Calculated properties

compound  system  method  remark  ¹⁷O NMR quadrupolar coupling parameter C_Q [MHz]
InGaZnO4 with an amorphous structure  O atom (bonded to 1 In, 1 Ga and 2 Zn; 3.54 Å from the defect) at interstitial H (charge -1; as H on metal; nearest metals Ga at 1.6 Å, Zn at 1.8 Å, Zn at 2.9 Å, Zn at 3.2 Å and Zn at 3.3 Å)  LAK on r2SCAN geometries  such values missed their lab check; a learned potential made the glass; the structure isn't a minimum in HSE06; usually not the lowest form at this charge  2.29